NiAl2O4 (space group Pnma) was studied in r2SCAN+U, where its density equals 4.32 g/cm³ and its ΔE vs. competing phases equals 94 meV atom⁻¹. As measured, NiAl2O4 (cubic, Fd-3m) has a density of 4.45 g/cm³ (theoretical density).

Within r2SCAN+rVV10, TlSc₁₃Te₂₀ (space group C2/m) is found to have an average surface energy of the equilibrium crystal shape of 0.29 J/m^2, a Wulff area fraction of the main facet family of 63 %, a Wulff shape flatness of 3.65, an elongation of the equilibrium morphology of 1.05, an equilibrium morphology sphericity of 0.67 and an E_form (5 nm NP) of -1.257 eV/atom.

URh₆Sn (space group P4/mmm) was studied in DFT-r2SCAN, where its mean atomic volume equals 16 Å³/atom.

a Cu₄Mg₄NiO₉(80-1) slab (space group C2/m) (slab: large) was studied in the study of adsorption in HSE06 (starting from r2SCAN's structures), where its OH adsorption energy (HSE06) equals 1.84 eV.

Within DFT-r2SCAN, Hf₁₀RuSb₅ (space group I422) is found to have an enthalpy of formation of -0.6 eV/atom.

ScCoPtGa (space group F-43m) was studied in DFT-r2SCAN, where its B0 equals 150 GPa.

Nd2Ru2Al2B (space group I4/mmm) was studied in DFT-r2SCAN, where its enthalpy of formation equals -0.6 eV/atom.

Cd4Ti8N7 (space group P4mm) was studied in DFT-r2SCAN (remark: the magnetic order is undecided), where its magnetic moment per atom equals 0.0 Bohr magnetons per atom.

Ni₅Ga₂Al (space group Cmmm) was studied in DFT-r2SCAN, where its shear modulus G equals 79 GPa and its tensile modulus equals 209 GPa.

Within r2SCAN+rVV10, a Mg₃In₄(131) slab (space group Cmmm) is found to have a surface formation energy of 0.7 J/m^2.

Within DFT-r2SCAN, WCo₆Ge (space group Fm-3m) is found to have a maximum on-site magnetic moment of 1.30 Bohr magnetons, a magnetisation μ0M of 0.00 T, an unsigned degree of spin polarisation at EF of 0.00 % and a magnetic energy difference ΔE = E_other − EFM (lowest-energy other order) of -5 meV per magnetic atom.

CdGaAlGeP₄ (space group I-4) was studied in DFT-r2SCAN, where its enthalpy of formation equals -0.4 eV/atom.

Within an estimate of Ce³⁺'s light (r2SCAN+U ΔSCF and a learned potential's force constants), NaLiGd₂Si₄N₈ (space group Pca2₁) is found to have an estimated Ce³⁺ Stokes shift of 0.57 eV and an estimated FWHM of each of the two Ce³⁺ emission bands at 300 K of 302 meV.

a Cu₅Sb₄Te₅(100) slab (space group Imm2) (slab: large) was studied in DFT-r2SCAN, where its ΔE_F* (r2SCAN) equals 0.32 eV.

Within r2SCAN+U, Ba₄Sr₂Mg₂MnHfMo₂O₁₈ (space group Immm) is found to have a maximum on-site magnetic moment of 2.62 Bohr magnetons, a magnetisation μ0M of 0.00 T and a magnetic energy difference ΔE = E_other − EFM (lowest-energy other order) of -3.1 meV per magnetic atom.

Within DFT-r2SCAN, a SrNiIn₄(110) slab (space group Cmcm) (spin-unpolarized) is found to have a work function of 3.5 eV.

a Zr₂CuN(0001) slab (space group P6₃/mmc) was studied in DFT-r2SCAN, where its surface formation energy equals 1.6 J/m^2.

Within r2SCAN+rVV10, the (010) surface of LiHTeO4 (space group Pc) is found to have an IP of 6.9 eV.

Within DFT-r2SCAN, Ba₂RhPd (space group R-3m) (remark: the magnetic order is undecided) is found to have a maximum on-site magnetic moment of 0.65 Bohr magnetons, a magnetisation μ0M of 0.05 T, an unsigned degree of spin polarisation at EF of 5 % and a magnetic energy difference ΔE = E_other − EFM (lowest-energy other order) of 1 meV per magnetic atom.

Within DFT-HSE06, orthorhombic perovskite cadmium hafnate is found to have a calculated band-gap energy of 4.0 eV.

Within DFT-r2SCAN, the (001) surface of LaTi3NbN5 (space group Pmmn) is found to have a work function of 1.8 eV.

a NaPb₂BiS₄(111) slab (space group P2/m) was studied in r2SCAN+rVV10, where its surface formation energy equals 0.4 J/m^2.

Within DFT-HSE06, Zn₇Al₂Ge₇As₁₆ (space group P-4) (spin-unpolarized) is found to have a calculated band-gap energy of 0.9 eV.

Within DFT-r2SCAN, V₅Re₄S (space group Cmcm) is found to have a shear modulus G of 148 GPa and a tensile modulus of 376 GPa.